Crystal, Symmetry, Case, Functional, Surface energy [J/m2]
Bi3In3S8, R-3m, "(10-11) face, outermost layer half a layer of Bi, subsurface In", r2SCAN+rVV10, 0.32
skutterudite iridium triphosphide, Im-3, "(310) face, outermost layer half a layer of Ir, subsurface P", r²SCAN, 1.80